Relaxed structures from a DFT study of SiCl4 adsorbed on Si-terminated tetragonal WSi2(112) precovered with 9.6 CO per nm²

They can include metastable forms and reference structures, such as a clean host or a free molecule. Learned potentials proposed many of the starting structures, and made any amorphous part.

A slab (C12Cl4O12Si61W24), relaxed in rev-vdW-DF2 with the first 48 atoms held:
113
Lattice="12.8777 0 0 -3.2607 9.6582 0 0 0 30" pbc="T T F"
Si 3.079 3.092 6
Si 9.518 3.092 6
Si -0.154 6.311 6
Si 6.285 6.311 6
Si 3.051 9.531 6
Si 9.49 9.531 6
Si 5.51 2.3 6.67
Si 11.949 2.3 6.67
Si 2.276 5.519 6.67
Si 8.715 5.519 6.67
Si -0.957 8.739 6.67
Si 5.482 8.739 6.67
W 1.479 1.485 7.321
W 7.918 1.485 7.321
W 4.685 4.705 7.321
W 11.124 4.705 7.321
W 1.451 7.924 7.321
W 7.89 7.924 7.321
Si 3.887 0.671 7.973
Si 10.326 0.671 7.973
Si 0.654 3.89 7.973
Si 7.093 3.89 7.973
Si 3.86 7.109 7.973
Si 10.299 7.109 7.973
Si 3.085 3.098 8.643
Si 9.524 3.098 8.643
Si -0.148 6.317 8.643
Si 6.29 6.317 8.643
Si 3.057 9.537 8.643
Si 9.496 9.537 8.643
W 5.493 2.283 9.294
W 11.932 2.283 9.294
W 2.26 5.503 9.294
W 8.699 5.503 9.294
W -0.973 8.722 9.294
W 5.465 8.722 9.294
Si 1.462 1.468 9.946
Si 7.901 1.468 9.946
Si 4.668 4.688 9.946
Si 11.107 4.688 9.946
Si 1.435 7.907 9.946
Si 7.874 7.907 9.946
Si 3.893 0.676 10.616
Si 10.332 0.676 10.616
Si 0.66 3.896 10.616
Si 7.099 3.896 10.616
Si 3.866 7.115 10.616
Si 10.304 7.115 10.616
W 9.501 3.062 11.248
W 9.506 9.527 11.247
W 3.131 3.102 11.273
W 6.284 6.335 11.299
W 3.047 9.534 11.334
W -0.192 6.342 11.386
Si 11.951 2.23 11.938
Si 5.507 2.285 11.918
Si 8.779 5.382 11.896
Si 2.248 5.513 11.95
Si 5.418 8.754 11.942
Si -1.013 8.779 11.974
Si 7.873 8.105 12.387
Si 4.705 4.739 12.535
Si 7.984 1.583 12.721
Si 11.066 4.727 12.695
Si 1.419 7.927 12.722
Si 1.257 1.377 12.973
W 0.732 3.843 13.113
W 7.014 3.962 13.236
W 10.301 0.631 13.294
W 3.94 0.707 13.339
W 10.237 7.167 13.344
W 3.86 7.119 13.368
Si 2.981 3.003 13.793
Si 7.617 6.307 13.834
Si 3.08 9.589 13.855
Si -0.145 6.472 14.058
Si 11.076 2.947 14.182
Si 9.002 9.229 14.413
Si 2.56 5.198 14.484
Si 6.025 8.094 14.453
Si 5.459 2.567 14.639
Si -1.171 9.005 14.56
C 0.809 0.65 14.898
Si 5.379 5.521 14.905
C 7.966 3.667 14.984
C 0.764 5.118 14.995
C 10.219 6.293 15.148
C 9.821 0.872 15.227
C 3.267 7.598 15.236
C 3.822 0.762 15.36
Si 0.12 3.048 15.425
C 6.511 1.188 15.515
C -0.215 7.819 15.655
O 0.846 1.616 15.918
O 8.425 3.552 16.044
C 4.902 3.894 16.023
O 0.377 4.484 16.235
O 10.21 5.836 16.218
C 5.955 7.069 16.167
C 8.718 8.667 16.264
O 9.66 0.968 16.378
O 2.981 7.781 16.352
O 3.766 0.859 16.524
O 6.898 0.91 16.598
O 0.114 7.525 16.754
O 4.717 3.796 17.196
O 6.167 7.121 17.331
O 8.847 8.432 17.371
Cl 11.594 2.698 18.297
Cl 1.973 3.102 18.89
Si 0.105 3.578 19.538
Cl -0.169 5.585 19.527
Cl -0.182 2.841 21.41

A slab (C12Cl4O12Si61W24), relaxed in rev-vdW-DF2 with the first 48 atoms held:
113
Lattice="12.8777 0 0 -3.2607 9.6582 0 0 0 30" pbc="T T F"
Si 3.079 3.092 6
Si 9.518 3.092 6
Si -0.154 6.311 6
Si 6.285 6.311 6
Si 3.051 9.531 6
Si 9.49 9.531 6
Si 5.51 2.3 6.67
Si 11.949 2.3 6.67
Si 2.276 5.519 6.67
Si 8.715 5.519 6.67
Si -0.957 8.739 6.67
Si 5.482 8.739 6.67
W 1.479 1.485 7.321
W 7.918 1.485 7.321
W 4.685 4.705 7.321
W 11.124 4.705 7.321
W 1.451 7.924 7.321
W 7.89 7.924 7.321
Si 3.887 0.671 7.973
Si 10.326 0.671 7.973
Si 0.654 3.89 7.973
Si 7.093 3.89 7.973
Si 3.86 7.109 7.973
Si 10.299 7.109 7.973
Si 3.085 3.098 8.643
Si 9.524 3.098 8.643
Si -0.148 6.317 8.643
Si 6.29 6.317 8.643
Si 3.057 9.537 8.643
Si 9.496 9.537 8.643
W 5.493 2.283 9.294
W 11.932 2.283 9.294
W 2.26 5.503 9.294
W 8.699 5.503 9.294
W -0.973 8.722 9.294
W 5.465 8.722 9.294
Si 1.462 1.468 9.946
Si 7.901 1.468 9.946
Si 4.668 4.688 9.946
Si 11.107 4.688 9.946
Si 1.435 7.907 9.946
Si 7.874 7.907 9.946
Si 3.893 0.676 10.616
Si 10.332 0.676 10.616
Si 0.66 3.896 10.616
Si 7.099 3.896 10.616
Si 3.866 7.115 10.616
Si 10.304 7.115 10.616
W 9.507 9.514 11.246
W 3.134 3.106 11.274
W 9.502 3.073 11.281
W 6.274 6.337 11.302
W 3.036 9.541 11.344
W -0.192 6.34 11.382
Si 5.385 8.812 11.848
Si 11.987 2.196 11.921
Si 5.529 2.292 11.918
Si 8.722 5.43 11.963
Si 2.24 5.491 11.952
Si -1.006 8.781 11.969
Si 8.035 7.922 12.392
Si 4.704 4.752 12.546
Si 7.976 1.553 12.724
Si 11.066 4.727 12.657
Si 1.429 7.936 12.724
Si 1.275 1.358 12.999
W 0.729 3.826 13.128
W 10.315 0.519 13.247
W 3.903 0.721 13.314
W 7.091 3.967 13.26
W 3.823 7.078 13.363
W 10.292 7.146 13.383
Si 3.008 3.07 13.78
Si 6.188 7.688 13.843
Si 3.001 9.578 13.91
Si -0.151 6.484 14.024
Si 11.007 2.872 14.085
Si 7.942 6.116 14.427
Si 9.003 9.176 14.422
Si 5.391 2.629 14.502
Si -1.162 8.988 14.61
Si 2.481 5.306 14.652
C 0.783 0.614 14.935
C 8.121 3.51 14.925
Si 5.48 5.249 14.926
C 0.653 5.103 14.972
C 9.643 0.557 15.132
C 10.413 6.322 15.209
C 3.666 0.916 15.313
C 3.733 7.661 15.297
Si 0.049 3.024 15.38
C 0.079 7.896 15.524
C 6.31 1.323 15.619
O 0.732 1.598 15.935
O 8.615 3.274 15.952
C 3.807 4.79 16.056
O 0.262 4.452 16.215
C 7.007 5.899 16.167
O 9.34 0.513 16.255
O 10.486 5.895 16.293
C 8.689 8.596 16.266
O 3.794 7.876 16.441
O 3.562 1.083 16.467
O 0.731 7.717 16.502
O 6.583 1.057 16.729
O 3.721 4.49 17.202
O 7.093 6.011 17.343
O 8.794 8.425 17.389
Cl 11.141 2.717 18.108
Cl 1.426 2.861 19.112
Cl -0.516 5.565 19.353
Si -0.45 3.542 19.487
Cl 11.827 2.951 21.337

A slab (C12Cl4O12Si61W24), relaxed in rev-vdW-DF2 with the first 48 atoms held:
113
Lattice="12.8777 0 0 -3.2607 9.6582 0 0 0 30" pbc="T T F"
Si 3.079 3.092 6
Si 9.518 3.092 6
Si -0.154 6.311 6
Si 6.285 6.311 6
Si 3.051 9.531 6
Si 9.49 9.531 6
Si 5.51 2.3 6.67
Si 11.949 2.3 6.67
Si 2.276 5.519 6.67
Si 8.715 5.519 6.67
Si -0.957 8.739 6.67
Si 5.482 8.739 6.67
W 1.479 1.485 7.321
W 7.918 1.485 7.321
W 4.685 4.705 7.321
W 11.124 4.705 7.321
W 1.451 7.924 7.321
W 7.89 7.924 7.321
Si 3.887 0.671 7.973
Si 10.326 0.671 7.973
Si 0.654 3.89 7.973
Si 7.093 3.89 7.973
Si 3.86 7.109 7.973
Si 10.299 7.109 7.973
Si 3.085 3.098 8.643
Si 9.524 3.098 8.643
Si -0.148 6.317 8.643
Si 6.29 6.317 8.643
Si 3.057 9.537 8.643
Si 9.496 9.537 8.643
W 5.493 2.283 9.294
W 11.932 2.283 9.294
W 2.26 5.503 9.294
W 8.699 5.503 9.294
W -0.973 8.722 9.294
W 5.465 8.722 9.294
Si 1.462 1.468 9.946
Si 7.901 1.468 9.946
Si 4.668 4.688 9.946
Si 11.107 4.688 9.946
Si 1.435 7.907 9.946
Si 7.874 7.907 9.946
Si 3.893 0.676 10.616
Si 10.332 0.676 10.616
Si 0.66 3.896 10.616
Si 7.099 3.896 10.616
Si 3.866 7.115 10.616
Si 10.304 7.115 10.616
W 9.506 9.531 11.245
W 3.134 3.104 11.283
W 9.497 3.06 11.253
W 6.288 6.337 11.297
W 3.033 9.521 11.319
W -0.195 6.339 11.391
Si 5.533 2.28 11.848
Si 11.957 2.234 11.942
Si 8.793 5.391 11.876
Si 2.244 5.508 11.948
Si 5.403 8.757 11.943
Si -1.017 8.775 11.973
Si 7.864 8.12 12.381
Si 4.692 4.762 12.524
Si 11.055 4.717 12.715
Si 1.442 7.934 12.733
Si 7.965 1.592 12.776
Si 1.263 1.369 12.986
W 0.749 3.843 13.135
W 7.033 3.981 13.24
W 10.284 0.634 13.293
W 3.935 0.679 13.323
W 10.226 7.179 13.343
W 3.866 7.1 13.374
Si 2.985 3.007 13.802
Si 7.66 6.313 13.82
Si 6.385 0.066 13.859
Si -0.195 6.481 14.042
Si 11.085 2.92 14.194
Si 5.317 2.643 14.409
Si 8.988 9.247 14.424
Si 6.071 8.033 14.458
Si 2.496 5.294 14.597
Si -1.178 8.997 14.583
C 0.812 0.647 14.914
Si 5.397 5.475 14.875
C 8.05 3.725 14.954
C 0.681 5.128 14.982
C 9.472 0.86 15.108
C 10.183 6.403 15.19
C 3.338 7.722 15.221
C 3.858 0.637 15.323
Si 0.128 3.04 15.428
C -0.191 7.806 15.646
O 0.858 1.616 15.937
O 8.569 3.668 15.991
C 3.82 4.797 16.006
O 9.034 0.948 16.188
C 5.777 2.467 16.225
O 0.351 4.48 16.243
C 6.037 6.994 16.152
O 10.169 6.018 16.288
O 3.093 7.942 16.345
C 8.577 8.802 16.276
O 3.884 0.746 16.493
O 0.195 7.501 16.724
O 3.724 4.521 17.162
O 6.078 2.647 17.315
O 6.251 6.995 17.318
O 8.526 8.783 17.415
Cl 11.176 2.707 18.15
Cl 1.476 2.793 19.112
Si -0.391 3.469 19.542
Cl -0.453 5.493 19.481
Cl 11.916 2.803 21.377

A slab (C12Cl4O12Si61W24), relaxed in rev-vdW-DF2 with the first 48 atoms held:
113
Lattice="12.8777 0 0 -3.2607 9.6582 0 0 0 30" pbc="T T F"
Si 3.079 3.092 6
Si 9.518 3.092 6
Si -0.154 6.311 6
Si 6.285 6.311 6
Si 3.051 9.531 6
Si 9.49 9.531 6
Si 5.51 2.3 6.67
Si 11.949 2.3 6.67
Si 2.276 5.519 6.67
Si 8.715 5.519 6.67
Si -0.957 8.739 6.67
Si 5.482 8.739 6.67
W 1.479 1.485 7.321
W 7.918 1.485 7.321
W 4.685 4.705 7.321
W 11.124 4.705 7.321
W 1.451 7.924 7.321
W 7.89 7.924 7.321
Si 3.887 0.671 7.973
Si 10.326 0.671 7.973
Si 0.654 3.89 7.973
Si 7.093 3.89 7.973
Si 3.86 7.109 7.973
Si 10.299 7.109 7.973
Si 3.085 3.098 8.643
Si 9.524 3.098 8.643
Si -0.148 6.317 8.643
Si 6.29 6.317 8.643
Si 3.057 9.537 8.643
Si 9.496 9.537 8.643
W 5.493 2.283 9.294
W 11.932 2.283 9.294
W 2.26 5.503 9.294
W 8.699 5.503 9.294
W -0.973 8.722 9.294
W 5.465 8.722 9.294
Si 1.462 1.468 9.946
Si 7.901 1.468 9.946
Si 4.668 4.688 9.946
Si 11.107 4.688 9.946
Si 1.435 7.907 9.946
Si 7.874 7.907 9.946
Si 3.893 0.676 10.616
Si 10.332 0.676 10.616
Si 0.66 3.896 10.616
Si 7.099 3.896 10.616
Si 3.866 7.115 10.616
Si 10.304 7.115 10.616
W 9.503 3.061 11.231
W 9.502 9.53 11.249
W 3.127 3.107 11.283
W -0.2 6.321 11.344
W 6.283 6.335 11.299
W 3.05 9.532 11.348
Si 5.518 2.288 11.915
Si 8.791 5.384 11.882
Si 2.244 5.512 11.941
Si 5.415 8.748 11.949
Si -1.009 8.77 11.916
Si 11.948 2.238 11.961
Si 7.866 8.109 12.387
Si 4.695 4.758 12.538
Si 7.989 1.591 12.706
Si 11.058 4.684 12.71
Si 1.395 7.899 12.765
Si 1.284 1.376 12.964
W 0.743 3.872 13.147
W 7.043 3.974 13.229
W 10.298 0.631 13.302
W 3.92 0.675 13.312
W 3.849 7.106 13.398
W 10.236 7.147 13.354
Si 3.005 3.022 13.794
Si 7.644 6.308 13.832
Si 3.047 9.642 13.876
Si -0.195 6.44 13.965
Si 11.071 2.932 14.246
Si 9.008 9.226 14.406
Si 5.36 2.651 14.508
Si 6.043 8.038 14.481
Si -1.124 8.911 14.526
Si 2.506 5.269 14.618
C 0.855 0.604 14.883
Si 5.414 5.455 14.901
C 7.987 3.657 14.981
C 0.694 5.184 15.034
C 10.149 6.267 15.146
C 9.735 0.833 15.216
C 3.186 7.632 15.224
C 3.788 0.793 15.314
Si 0.141 3.02 15.431
C 6.367 1.34 15.559
O 0.894 1.58 15.897
O 8.436 3.53 16.042
C 3.836 4.762 16.016
O 10.127 5.8 16.214
C 5.994 7.017 16.18
C -0.602 8.079 16.155
C 8.683 8.663 16.239
O 0.356 4.475 16.25
O 2.826 7.84 16.321
O 9.511 0.915 16.358
O 3.721 0.922 16.48
O 6.724 1.084 16.651
O 3.743 4.468 17.167
O -0.376 7.578 17.162
O 6.163 7.047 17.352
O 8.771 8.465 17.361
Cl 11.476 2.63 18.283
Cl 1.816 2.332 19.051
Si 0.054 3.158 19.633
Cl 0.21 5.18 19.696
Cl -0.484 2.444 21.459

A slab (C12Cl4O12Si61W24), relaxed in rev-vdW-DF2 with the first 48 atoms held:
113
Lattice="12.8777 0 0 -3.2607 9.6582 0 0 0 30" pbc="T T F"
Si 3.079 3.092 6
Si 9.518 3.092 6
Si -0.154 6.311 6
Si 6.285 6.311 6
Si 3.051 9.531 6
Si 9.49 9.531 6
Si 5.51 2.3 6.67
Si 11.949 2.3 6.67
Si 2.276 5.519 6.67
Si 8.715 5.519 6.67
Si -0.957 8.739 6.67
Si 5.482 8.739 6.67
W 1.479 1.485 7.321
W 7.918 1.485 7.321
W 4.685 4.705 7.321
W 11.124 4.705 7.321
W 1.451 7.924 7.321
W 7.89 7.924 7.321
Si 3.887 0.671 7.973
Si 10.326 0.671 7.973
Si 0.654 3.89 7.973
Si 7.093 3.89 7.973
Si 3.86 7.109 7.973
Si 10.299 7.109 7.973
Si 3.085 3.098 8.643
Si 9.524 3.098 8.643
Si -0.148 6.317 8.643
Si 6.29 6.317 8.643
Si 3.057 9.537 8.643
Si 9.496 9.537 8.643
W 5.493 2.283 9.294
W 11.932 2.283 9.294
W 2.26 5.503 9.294
W 8.699 5.503 9.294
W -0.973 8.722 9.294
W 5.465 8.722 9.294
Si 1.462 1.468 9.946
Si 7.901 1.468 9.946
Si 4.668 4.688 9.946
Si 11.107 4.688 9.946
Si 1.435 7.907 9.946
Si 7.874 7.907 9.946
Si 3.893 0.676 10.616
Si 10.332 0.676 10.616
Si 0.66 3.896 10.616
Si 7.099 3.896 10.616
Si 3.866 7.115 10.616
Si 10.304 7.115 10.616
W 9.512 9.512 11.247
W 3.135 3.1 11.272
W 9.494 3.073 11.282
W 6.276 6.337 11.3
W 3.039 9.54 11.339
W -0.187 6.342 11.384
Si 5.389 8.823 11.841
Si 11.976 2.194 11.919
Si 5.519 2.291 11.929
Si 8.71 5.424 11.974
Si 2.243 5.497 11.955
Si -0.993 8.783 11.976
Si 8.045 7.917 12.391
Si 4.707 4.734 12.529
Si 7.98 1.562 12.743
Si 11.067 4.728 12.661
Si 1.438 7.934 12.723
Si 1.272 1.36 12.981
W 0.713 3.825 13.105
W 10.33 0.532 13.246
W 3.939 0.736 13.341
W 7.049 3.977 13.288
W 3.843 7.082 13.352
W 10.309 7.148 13.377
Si 2.965 3.031 13.789
Si 6.196 7.75 13.845
Si 3.053 9.542 13.899
Si -0.114 6.467 14.032
Si 11.018 2.88 14.097
Si 7.934 6.151 14.437
Si 9.025 9.187 14.411
Si 2.52 5.215 14.515
Si -1.14 8.995 14.593
Si 5.471 2.557 14.65
C 0.811 0.626 14.914
Si 5.469 5.394 14.876
C 8.068 3.541 14.962
C 0.714 5.086 14.981
C 9.732 0.597 15.156
C 10.43 6.311 15.197
C 3.665 7.573 15.309
C 3.759 0.86 15.356
Si 0.061 3.025 15.382
C 0.04 7.871 15.547
C 6.454 1.169 15.582
O 0.781 1.606 15.917
O 8.575 3.312 15.986
C 4.794 3.868 15.998
O 0.29 4.454 16.21
C 6.975 6.05 16.157
O 9.491 0.57 16.294
O 10.496 5.872 16.277
C 8.757 8.605 16.263
O 3.662 0.971 16.515
O 3.663 7.757 16.458
O 0.62 7.67 16.564
O 6.76 0.892 16.686
O 4.511 3.771 17.154
O 7.011 6.208 17.329
O 8.923 8.415 17.375
Cl 11.361 2.696 18.165
Cl 1.698 3.116 18.946
Cl -0.46 5.635 19.341
Si -0.202 3.627 19.452
Cl -0.615 2.975 21.333

A slab (C12Cl4O12Si61W24), relaxed in rev-vdW-DF2 with the first 48 atoms held:
113
Lattice="12.8777 0 0 -3.2607 9.6582 0 0 0 30" pbc="T T F"
Si 3.079 3.092 6
Si 9.518 3.092 6
Si -0.154 6.311 6
Si 6.284 6.311 6
Si 3.051 9.531 6
Si 9.49 9.531 6
Si 5.51 2.3 6.67
Si 11.949 2.3 6.67
Si 2.276 5.52 6.67
Si 8.715 5.52 6.67
Si -0.957 8.739 6.67
Si 5.482 8.739 6.67
W 1.479 1.485 7.322
W 7.918 1.485 7.322
W 4.685 4.705 7.322
W 11.124 4.705 7.322
W 1.451 7.924 7.322
W 7.89 7.924 7.322
Si 3.887 0.671 7.973
Si 10.326 0.671 7.973
Si 0.654 3.89 7.973
Si 7.093 3.89 7.973
Si 3.86 7.109 7.973
Si 10.298 7.109 7.973
Si 3.085 3.098 8.643
Si 9.524 3.098 8.643
Si -0.148 6.317 8.643
Si 6.29 6.317 8.643
Si 3.057 9.537 8.643
Si 9.496 9.537 8.643
W 5.493 2.283 9.294
W 11.932 2.283 9.294
W 2.26 5.503 9.294
W 8.699 5.503 9.294
W -0.973 8.722 9.294
W 5.465 8.722 9.294
Si 1.462 1.468 9.946
Si 7.901 1.468 9.946
Si 4.668 4.688 9.946
Si 11.107 4.688 9.946
Si 1.435 7.907 9.946
Si 7.874 7.907 9.946
Si 3.893 0.676 10.616
Si 10.332 0.676 10.616
Si 0.66 3.896 10.616
Si 7.099 3.896 10.616
Si 3.866 7.115 10.616
Si 10.304 7.115 10.616
W 9.485 9.533 11.244
W 3.082 3.097 11.327
W 9.494 3.066 11.327
W -0.163 6.299 11.349
W 6.303 6.305 11.31
W 3.032 9.517 11.294
Si 8.789 5.444 11.831
Si 5.487 2.267 11.901
Si 11.943 2.285 11.936
Si 2.255 5.503 11.92
Si -1.016 8.737 11.875
Si 5.432 8.75 11.919
Si 7.896 8.105 12.445
Si 4.691 4.785 12.591
Si 7.898 1.449 12.736
Si 1.458 7.94 12.665
Si 11.116 4.737 12.761
Si 1.31 1.365 12.9
W 10.347 0.725 13.309
W 10.222 7.12 13.304
W 3.906 7.194 13.342
W 3.827 0.667 13.375
W 0.645 3.89 13.361
W 7.047 3.897 13.399
Si 3.073 3.206 13.832
Si 7.651 6.269 13.823
Si 6.28 0.035 13.881
Si 9.515 3.181 13.862
Si -0.058 6.295 13.94
Si 9.46 9.409 14.161
Si 6.122 8.06 14.434
Si -0.849 8.507 14.47
Si 5.363 2.434 14.555
Si 2.357 5.577 14.581
Si 12.018 2.146 14.7
Si 5.244 5.601 14.949
C 9.553 0.814 15.156
C 9.791 6.715 15.228
C 3.411 7.825 15.195
C 3.226 1.069 15.252
C 7.589 3.832 15.338
C 0.677 3.788 15.384
C 10.779 3.396 15.517
C -0.19 0.675 15.898
C 3.64 4.904 15.972
C 5.988 1.488 16.055
C 6.101 7.088 16.146
O 9.12 0.913 16.238
O 2.897 1.326 16.349
O 3.17 8.011 16.332
C -0.653 8.134 16.275
O 9.561 6.592 16.363
O 0.725 3.825 16.549
O 7.803 3.854 16.483
O 10.62 4.003 16.517
O 0.063 0.507 17.048
O 3.559 4.397 17.048
O 6.046 1.109 17.145
O 6.464 7.127 17.272
O -0.517 7.956 17.401
Cl 10.922 2.126 19.284
Cl -0.662 5.192 19.403
Cl 1.335 2.539 19.631
Si -0.495 3.284 20.108
Cl -0.719 3.303 22.13

A slab (C12O12Si60W24), relaxed in rev-vdW-DF2 with the first 48 atoms held:
108
Lattice="12.8777 0 0 -3.2607 9.6582 0 0 0 30" pbc="T T F"
Si 3.079 3.092 6
Si 9.518 3.092 6
Si -0.154 6.311 6
Si 6.285 6.311 6
Si 3.051 9.531 6
Si 9.49 9.531 6
Si 5.51 2.3 6.67
Si 11.949 2.3 6.67
Si 2.276 5.519 6.67
Si 8.715 5.519 6.67
Si -0.957 8.739 6.67
Si 5.482 8.739 6.67
W 1.479 1.485 7.321
W 7.918 1.485 7.321
W 4.685 4.705 7.321
W 11.124 4.705 7.321
W 1.451 7.924 7.321
W 7.89 7.924 7.321
Si 3.887 0.671 7.973
Si 10.326 0.671 7.973
Si 0.654 3.89 7.973
Si 7.093 3.89 7.973
Si 3.86 7.109 7.973
Si 10.299 7.109 7.973
Si 3.085 3.098 8.643
Si 9.524 3.098 8.643
Si -0.148 6.317 8.643
Si 6.29 6.317 8.643
Si 3.057 9.537 8.643
Si 9.496 9.537 8.643
W 5.493 2.283 9.294
W 11.932 2.283 9.294
W 2.26 5.503 9.294
W 8.699 5.503 9.294
W -0.973 8.722 9.294
W 5.465 8.722 9.294
Si 1.462 1.468 9.946
Si 7.901 1.468 9.946
Si 4.668 4.688 9.946
Si 11.107 4.688 9.946
Si 1.435 7.907 9.946
Si 7.874 7.907 9.946
Si 3.893 0.676 10.616
Si 10.332 0.676 10.616
Si 0.66 3.896 10.616
Si 7.099 3.896 10.616
Si 3.866 7.115 10.616
Si 10.304 7.115 10.616
W 9.508 9.515 11.246
W 3.134 3.107 11.273
W 9.502 3.072 11.275
W 6.275 6.337 11.303
W 3.037 9.541 11.344
W -0.192 6.338 11.381
Si 5.386 8.814 11.849
Si 11.983 2.197 11.924
Si 5.53 2.292 11.919
Si 8.723 5.429 11.963
Si 2.24 5.491 11.951
Si -1.006 8.78 11.97
Si 8.038 7.922 12.393
Si 4.705 4.751 12.546
Si 7.979 1.554 12.723
Si 11.063 4.717 12.663
Si 1.429 7.934 12.724
Si 1.276 1.355 13.002
W 0.731 3.824 13.129
W 10.318 0.521 13.248
W 3.903 0.722 13.312
W 7.092 3.967 13.259
W 3.824 7.078 13.364
W 10.295 7.145 13.381
Si 3.012 3.073 13.778
Si 6.19 7.69 13.842
Si 2.998 9.57 13.909
Si -0.154 6.473 14.02
Si 11.02 2.87 14.106
Si 7.936 6.116 14.432
Si 9.006 9.175 14.421
Si 5.397 2.624 14.501
Si -1.158 8.983 14.612
Si 2.479 5.311 14.651
C 8.129 3.513 14.921
Si 5.475 5.234 14.928
C 0.786 0.605 14.952
C 0.652 5.099 14.98
C 9.661 0.565 15.139
C 10.419 6.319 15.207
C 3.671 0.917 15.312
C 3.761 7.659 15.3
Si 0.079 3.022 15.373
C 0.107 7.897 15.504
C 6.321 1.315 15.611
O 0.736 1.593 15.95
O 8.63 3.279 15.946
C 3.793 4.782 16.058
O 0.277 4.442 16.226
C 6.997 5.885 16.171
O 9.373 0.528 16.265
O 10.496 5.89 16.29
C 8.672 8.558 16.251
O 3.841 7.877 16.442
O 3.572 1.081 16.466
O 0.784 7.731 16.466
O 6.605 1.051 16.718
O 3.697 4.469 17.199
O 7.078 5.986 17.348
O 8.768 8.372 17.372
